## Nb4GaC2P [P-6m2], pressure: 4.5 GPa
optPBE-vdW results
density of states within about 0.2 eV of the Fermi level: 0.382 states/eV per atom